Calculated properties

When MoCl5 adsorbed on a full inhibitor layer of phenol (bound by phenol → C6H5O* + ½ H2; 2.7 per nm²) on bare tungsten(110) (1.48 nm² supercell) is calculated with optB88-vdW//r2SCAN+rVV10 (remark: not checked against measurements), the ΔE_ads for the molecularly adsorbed state (negative = stable) is -1.89 eV.

When H2O adsorbed on a full inhibitor layer of 1-octanethiol (bound by OctSH + OH* → C8H17S* + H2O; 4.2 per nm²) on amorphous HfO2 with 6.7 OH per 100 Å² of surface (1.19 nm² supercell) is calculated with r2SCAN+rVV10 (remark: this method missed its lab check on layers' densities and losses; one patch of a glass that a learned potential made), the ΔE_ads for the molecularly adsorbed state (negative = stable) is -1.14 eV.